First-principles data

We ran PBEsol ΔSCF on r²SCAN+rVV10 geometries on a surface Zr atom (bonded to 6 O, and to N of the adsorbate; 1.3 Å below the adsorbate-free surface's top heavy atom) beside intact adsorbed SiH(NMe2)3 on hydroxylated (-111) face of monoclinic-phase ZrO<sub>2</sub> bearing 4.5 bridging OH groups per square nanometer (coverage 0.75 per nm²) (remark: its lab check passed, but had no case like this; a bond of the surface opens; less sure for a transition metal in a compound) and found that its core-level Zr 3d5/2 binding-energy shift (relative to the substrate's own line) is 0.17 eV.